Simulation summary

We ran PBEsol on CaF2 (Fm-3m) (-1.5% uniaxial strain along [111]) and found that its energy relative to the unstrained cell is 1.017 meV/atom and its uniaxial stress, positive in tension is -1.383 GPa.
We ran r²SCAN+rVV10 on trigonal AuGaTe2 (P3m1) and found that its formation energy is -0.03 eV per atom.